Within HSE06 on r2SCAN geometries, an O atom (bonded to 2 In and 1 Zn; 3.49 Å from the defect) at an O vacancy holding one H (charge -1; as H on metal; the missing O was bonded to 2 Ga and 2 Zn; nearest metals Zn at 1.3 Å, Zn at 1.6 Å, Ga at 2.3 Å, In at 2.8 Å and Ga at 3.2 Å) in amorphous InGaZnO₄ quenched at 3 K/ps (remark: such values missed their lab check; a learned potential made the glass; it may ionize in a larger cell; metals trap two of the electrons, and in HSE06 such forms are almost never as stable as charge +1) is found to have an electric quadrupole coupling constant C_Q of the O-17 nucleus of 6.60 MHz.